When CuIn3Sb2Te2 (space group P-4m2) is calculated with r²SCAN+rVV10, the calculated band gap is 0.13 eV.